| Compound | Symmetry | Case | Functional | E_f [eV atom⁻¹] |
|---|---|---|---|---|
| MnNiTe2 | R3m | sheet, 1 layer | rev-vdW-DF2 | -0.01 |